Calculated properties

crystal; method; log10 of the rate constant of the forward reaction in s⁻¹ at 200 °C; log10 of the rate constant of the forward reaction in s⁻¹ at 300 °C; log10 of the rate constant of the forward reaction in s⁻¹ at 400 °C; log10(k_rev/s⁻¹) at 300 °C, per site at unit coverages
the reaction CHCHCCHCCHCH* → CHCHCCHC* + C2H2* on Al/Cu-terminated η2-CuAl(001) (axes b < c < a); harmonic transition-state theory on RPBE//rev-vdW-DF2; -10.8; -6.6; -3.7; 2.1